DFT results

monoclinic RuIr$_6$ (No. 12) by MACE-MPA-0 (machine-learned potential) -> lowest zone-center optical phonon frequency (negative if imaginary) 120.5 cm⁻¹